First-principles data

Crystal & Space group & Theory & Mean high-frequency relative permittivity & Static refractive index n(0) averaged over directions \\
\hline
orthorhombic Cs4Na2Li2Te3Se & Fmm2, No. 42 & r²SCAN+D3(BJ) & 4.018 & 2.004 \\